Computed values

DFT-PBEsol predicts that the band of the C-C stretch of CH3 bonded to C (mixed with the rock of CH3 bonded to C; the lower in wavenumber of 2 such; one mode per cell) at the reacting site after the step Hf(NEtMe)4 → Hf(NEtMe)3* + NEtMe* on β-Si3N4(0001) with no adsorbed species (1.5 nm² cell) (remark: not checked against measurements; the product may have lower forms) has an IR band intensity per simulation cell (electric field along the surface normal) of 7.7 km/mol.
a collision-limit estimate on ωB97M(2)//PBE0-D3(BJ) gives the gas-phase reaction Li(NEtMe) → Li + NEtMe (remark: not checked against measurements) a log10 of an upper bound on the high-pressure rate constant in s⁻¹ at 200 °C of -10.1, a log10 of an upper bound on the high-pressure rate constant in s⁻¹ at 300 °C of -5.5 and a log10 of an upper bound on the high-pressure rate constant in s⁻¹ at 400 °C of -2.2.
r2SCAN+rVV10 gives a parallel bilayer of MoS2 with its upper layer shifted 1/6 of the cell's long diagonal from AbA AbA stacking (under a vertical pressure of 1 GPa, sites lettered from the bottom, anions in capitals, AbA BcB is at 1/3) (remark: not checked against measurements) an enthalpy relative to AbA BcB stacking of 61.72 meV per unit cell, an interlayer spacing d (between the facing atomic planes) of 3.323 Å and a potential step (top vacuum minus bottom vacuum) of -12.3 mV.
RPBE-D3//r2SCAN+rVV10 predicts that iPrOH adsorbed on Si0.5Ge0.5(100)-(2×1), with one H on each dimer atom (coverage 0.82 per nm², intact) (remark: not checked against measurements; one random arrangement of the alloy) has an adsorption energy (negative if bound) of -0.30 eV.
HSE06 on r2SCAN geometries gives an O atom (neighbours Zn at 1.89 Å (which has 4 O), Zn at 2.02 Å (4 O), In at 2.15 Å (5 O), In at 2.17 Å (6 O); 2.45 Å from the defect) at interstitial H (charge 0; as H on metal; nearest metals Zn at 1.7 Å, Zn at 2.3 Å, Zn at 2.9 Å, Ga at 3.1 Å and In at 3.4 Å) in a-InGaZnO4 (low density, 5.24 g/cc) (remark: a learned potential made the glass; this form is never the stable one in HSE06) a s-like net spin within the atom's PAW radius of 0.006 electrons and a spin-up minus spin-down p occupancy of the atom's PAW sphere of 0.067 electrons.
r2SCAN+rVV10//rev-vdW-DF2 predicts that the surface reaction CH3NC(CH3)O_ads → CH3C(O)NCH2_ads + H_ads on single-crystal Ir(111) (remark: the same calculation in rev-vdW-DF2 missed its lab check) has a forward activation barrier from the adsorbed reactant of 0.80 eV.
HSE06 on r2SCAN geometries predicts that an O atom (bonded to 4 Ga at 1.93 to 2.30 Å) in non-crystalline Ga2O3 (defect-free, quenched sample 1) (remark: such values missed their lab check; a learned potential made the glass) has a ¹⁷O quadrupolar coupling constant C_Q of -4.14 MHz.
r2SCAN+rVV10 predicts that a Pca2_1 Hf0.5Zr0.5O2 (111) slab in vacuum (5 cation layers) (polar axis c, Hf and Zr in alternate planes, at +3% biaxial strain, bare) (remark: not checked against measurements; the k-mesh can miss a band edge) has an electron affinity of the P+ face measured from the bulk EC of 2.37 eV and an electron affinity χ of the negatively poled surface, referenced to the bulk conduction band minimum of 2.90 eV.
DD-r2SCAN predicts that a F_O-Mg_Al pair in alpha-aluminum oxide [R-3c, no. 167] (in its lowest form at each charge) (remark: the supercell may bias an open shell's anisotropy; not checked against measurements) has a dE_f/dε_∥ ((001) biaxial strain, tension positive, charge state +1, EF = E_VBM) of -91 meV/%, a lowest slope of formation energy vs. tensile strain among defect orientations, uniaxial stress along [100], charge +1, Fermi level at the valence band maximum of -43 meV/% and a maximum strain derivative of the defect formation energy over orientations, uniaxial tension along [100], charge state +1, Fermi level at the VBM of -26 meV/%.
RPBE//r2SCAN+rVV10 gives the etch step *Al + *OH + HF(g) + NH3(g) → *Al-F + H2O(g) + NH3(g) (HF turning OH into H2O, with NH3 as the proton's relay) on AlN(0001), with OH on three in four of the top Al atoms and H2O on the rest (1.00 nm² cell) (remark: not checked against measurements; a barrierless path may exist; a better way to the gas may need less; a higher saddle may lie on the way; other bonds change too; the polar slab has an unscreened field; the saddle covers only a later part of the step; the surface is metastable, as it has a lower form) a maximum energy increase from any state to any later state along the reaction path, counting desorption of 0.95 eV.
DFT (r2SCAN) predicts that the recoil ejection of Cl from the surface of dimerized Si(100) (2×1) carrying 0.8 Cl atoms/nm² on former OH sites of an adlayer of one OH and one H per dimer, with all OH lined up on one side of the row (kick along the outward normal to the Cl atom, which has 1 Cl-Si bond to the surface and lies 0.14 Å below the highest atom, 1.18 nm² cell at 0 K) (remark: this method missed its lab check on differences between elements' cohesive energies) has an energy to remove a neutral Cl atom to infinity without relaxation of 4.16 eV.
DFT (r2SCAN) gives Si substituting for Cu at the coincidence interface of Al-terminated θ-CuAl2(001) with O-terminated α-quartz SiO2(0001) (substituting on the most open Cu site, one solute atom per 1.08 nm², matched at 3:5 surface cells, rotated by 15°, SiO2 strained by 3.5% and -0.4%) (remark: not checked against measurements; an idealized interface, with no sites tried inside the SiO2; the partner has distorted) a bulk-to-segregation-site energy difference for the solute, substitutional in bulk CuAl2 as reference (negative = exothermic segregation) of -0.07 eV.
HISS gives the Br_O defect in α-quartz silicon dioxide (net spin 1 μB at charge 0 and 0 μB at charge -1) (remark: this method missed its lab check) a charge-state transition level (0/−) referenced to the VBM of 6.60 eV and a charge-state transition level (0/−) under the CBM of 2.38 eV.
ωB97M-V//r2SCAN+rVV10 gives the reaction O-H* + SiMe3(NMe2) → O-SiMe3* + HNMe2 (first ligand exchange) on 4H-SiC(0001), with one OH on each top Si atom (0.98 nm² cell) (remark: not checked against measurements; on the hexagonally stacked one of this polytype's two terraces) an E_ads of the unreacted molecule (negative = bound) of -0.65 eV, an energy of reaction between isolated reactants and isolated products of -0.51 eV, an energy change from separated reactants to products still adsorbed on the surface of -1.12 eV and an energy cost of desorbing the gaseous product from the surface of 0.61 eV.
ωB97M-V/SMD//B3LYP-D4 gives the aqueous cleavage of the Si-O bond of Si(CH3)2(OH)-OSi(OH)3 (a cluster model of a low-k organosilicate) by F⁻ (3 further explicit waters, etchant at 1 mol/L, direct path with no adduct) (remark: this method missed its lab check) an electronic energy of the reactant complex relative to the isolated reactants of -76.3 kJ/mol, an electronic energy of the transition state relative to the separated reactants (Si-F forms and Si-O breaks) of 16.1 kJ/mol and a relative electronic energy of the product complex (separated reactants set to zero) of -40.9 kJ/mol.
ωB97M-V/SMD//B3LYP-D4 gives the aqueous cleavage of the Si-N bond of Si(OH)3-NHSiH3 (a cluster model of silicon nitride) by HCl (3 further explicit waters, etchant at 1 mol/L, its parts already together, associative path) (remark: this method missed its lab check; the change with temperature is unreliable; ωB97M-V's Si-N barriers are far below those from measured etch rates) a Δ‡G at 80 °C (greatest increase from the reactants or any preceding local minimum) of 49.6 kJ/mol and a decadic logarithm of the Eyring–Polanyi rate per bond in s⁻¹ at 80 °C with the pre-formed etchant complex at 1 mol dm⁻³ of 5.5.
PBE0-D3(BJ)//ωB97X-D3(BJ) gives the reactant complex of the gas-phase protolysis Ir(C2H4)2Cp + HCl → Ir(C2H4)2Cl + CpH (singlet) (remark: not checked against measurements) a relative enthalpy ΔH at 298 K (isolated reactants taken as zero) of -33.8 kJ/mol.
ωB97M-V//PBE0-D3(BJ) gives the gas-phase reaction SnH3Br → SnH2 + HBr (remark: not checked against measurements) an enthalpy of reaction at 298 K of 174.7 kJ/mol, a Gibbs free energy of reaction at 298 K and 1 bar of 133 kJ/mol, a Gibbs free energy of reaction at 500 K and 1 bar of 105 kJ/mol and a Gibbs free energy of reaction at 700 K and 1 bar of 77 kJ/mol.
DFT (LDA) predicts that a parallel bilayer of boron phosphide on WS2 in AbA Ca stacking (sites lettered from the bottom, anions in capitals, strained to a common lattice) (remark: not checked against measurements) has a valence band maximum with respect to the top-surface vacuum level of -5.286 eV and an energy of the conduction band bottom with the top-side vacuum level set to zero of -4.478 eV.
hybrid DFT (HSE06) predicts that a near-interface Si vacancy in a pseudomorphic Si0.75Ge0.25/Si(001) heterostructure (3.4 Å into the Si0.75Ge0.25 from interface 1, at a site bonded to 4 Si) (remark: one site in one model; a metastable level; a nearby site is lower; a lower state of another sort isn't counted; this method missed its lab check) has a trap energy ET − Ev in Si0.75Ge0.25 band-edge reference, vertical transition 0 → -1 of 0.71 eV, a relaxation energy after the vertical transition from charge 0 to -1 of 0.08 eV, a trap energy ET − Ev in Si0.75Ge0.25 band-edge reference, vertical transition -1 → 0 of 0.44 eV, a relaxation energy after the vertical transition from charge -1 to 0 of 0.19 eV and a configuration-coordinate difference ΔQ between the 0 and -1 charge states of 2.9 amu^½ Å.
hybrid DFT (HSE06) gives polar orthorhombic (Pca21) ZrO2 with Al on 12.5% of the cation sites and F on 6.25% of the anion sites (stress-free, one quasi-random Zr28Al4O60F4 cell) (remark: the polar phase is strongly distorted; a more distorted form of the stress-free polar phase is lower; the cell is held, and may deform if free; linear only in small fields) an orientationally averaged static dielectric constant, clamped cell of 28.9, a static relative permittivity εr along the long axis a at constant strain of 18.8, an ε22(0), electronic plus ionic, at fixed strain of 29.4 and a low-frequency dielectric constant along [001], the polar axis, at constant strain of 38.5.
transition-state theory on ωB97M-V//PBE0-D3(BJ) predicts that the gas-phase reaction GeCl3(OEt) → GeCl3(OH) + C2H4 (remark: not checked against measurements) has a log10(k∞/s⁻¹) at 200 °C of -13.4, a log10(k∞/s⁻¹) at 300 °C of -8.6 and a log10(k∞/s⁻¹) at 400 °C of -5.2.
HSE06 on r2SCAN geometries predicts that an O atom (neighbours Ga at 1.85 Å (which has 4 O), Zn at 1.99 Å (4 O), In at 2.20 Å (5 O), In at 2.54 Å (4 O); 3.18 Å from the defect) at an O vacancy (charge +1; the missing O was bonded to 2 In and 2 Zn; nearest metals In at 1.9 Å, Zn at 2.2 Å, In at 2.3 Å, Zn at 2.6 Å and In at 3.4 Å) in amorphous oxide with a metal composition of In:Ga:Zn = 4:2:3 (remark: a learned potential made the glass; this form is never the stable one in HSE06) has a s-like net spin within the atom's PAW radius of 0.011 electrons and a spin-up minus spin-down p occupancy of the atom's PAW sphere of 0.074 electrons.
r2SCAN+rVV10 predicts that the reaction Ru(acac)2(CO)2 → Ru(acac)(CO)2* + acac* (Ru(acac)2(CO)2 = bis(acetylacetonato)dicarbonylruthenium) at a full inhibitor layer of (dimethylamino)trimethylsilane (bound by SiMe3(NMe2) → SiC5H14N* + ½ H2; 1.9 per nm²) on bare Ru(0001) (1.57 nm² cell) (remark: not checked against measurements; the inhibitors move aside, over an unknown barrier) has a reaction energy from the separated reactants to the adsorbed products of -0.77 eV.
optB88-vdW//rev-vdW-DF2 predicts that the reaction PtCl2(CO)2(g) + 2 SiH3CH3(g) → PtSi(s) + SiCl2(g) + 2 CO(g) + 3 H2(g) + 2 CH3(g) (remark: this method missed its lab check, putting depositions too far uphill) has a reaction energy from total electronic energies of 3.89 eV, a ΔG_rxn (200 °C, each gas at 1 bar) of 0.28 eV, a ΔG_rxn (300 °C, each gas at 1 bar) of -0.38 eV and a ΔG_rxn (400 °C, each gas at 1 bar) of -1.03 eV.
PBEsol (partly with r2SCAN force constants) + T-matrix and Boltzmann transport gives H on O's site in monoclinic HfO2 [P21/c] (threefold O site, charge +1, no free-carrier scattering, 1e20 defects/cm³, averaged over directions) (remark: the same calculation in r2SCAN missed its lab check on dopants that give free carriers; the defect's scattering is probably a little low; the host's anharmonic force constants fit less well than usual) a suppression of the phonon thermal conductivity at 300 K of 7.5 % and a defect contribution to the thermal resistivity at 300 K of 6.2 m K/kW.
optB88-vdW//rev-vdW-DF2 predicts that the reaction Mo(PhEt)* + O* → Mo* + cyclo[C(CH2CH3)(O)CHCHCHCHCH]* on Mo(321) (PhEt: ethylbenzene) (remark: this method puts whole depositions too far uphill) has a ΔE of reaction with adsorbates at infinite separation of 1.63 eV.
r2SCAN-D4//ωB97X-D3(BJ) predicts that the gas-phase dissociation NbF4Cl → NbF4 + Cl (remark: not checked against measurements) has an energy required to break the bond at T = 0 K of 3.87 eV.
r2SCAN+rVV10 gives beryllium-doped HfO2 in the polar Pca2_1 phase, Be on 6.25% of cation sites with compensating V_O on 3.12% of O sites (stress-free, one quasi-random Hf30Be2O62 cell, single domain, axis 1 the long one and 3 along the polarization as counted from fluorite) (remark: not checked against measurements) an elastic modulus C44 of 82 GPa, an elastic modulus C55 of 74 GPa and an elastic modulus C66 of 109 GPa.
HSE06 + transition-state theory with a kT/h prefactor gives an As DB (AsGaIn back-bonded) near Al2O3/In0.5Ga0.5As(001) with As termination (1.3 Å into the In0.5Ga0.5As from interface 1, the upper As-terminated (001) face of In0.5Ga0.5As against Al2O3, total charge 0, reaction: As• + H2 → As-H + H) (remark: one path at one site in one model; the dangling bond's spin starts on another atom; the released atom ends up bonded, not free; the reactants have a lower arrangement; not checked against measurements) a log10(kf/s⁻¹) with zero-point energy correction at 125 °C of 2.1 and a log10(kf/s⁻¹) with zero-point energy correction at 400 °C of 6.7.
r2SCAN-D4//ωB97X-D3(BJ) gives the reactant complex of the gas-phase protolysis Co(acac)2 + N2H4 → Co(NH2NH)(acac) + Hacac (quartet; Hacac: acetylacetone (enol), acac: acetylacetonate) (remark: not checked against measurements) a relative enthalpy ΔH at 298 K (isolated reactants taken as zero) of -42.7 kJ/mol.
a mean-field microkinetic model on r2SCAN+rVV10//rev-vdW-DF2 (worse than guessing on published processes) gives thermal ALD, film: CoSi2, starting surface: CoSi2(111), Si-terminated, pulse sequence: CoCl2, SiH3CH3 (doses: 10 Pa for 2 s then 100 Pa for 10 s, with 5 s purges) (remark: this model missed its lab check; growth from the precursor alone may be false; some by-products' volatility is assumed; saturation is unsure, as dense layers rebuild the surface; self-limited growth, off the film's composition, with solid CoCl2 favoured) a net growth per cycle of cobalt at a deposition temperature of 200 °C of 0.50 atoms/nm² and a net growth per cycle of silicon at a deposition temperature of 200 °C of 0.23 atoms/nm².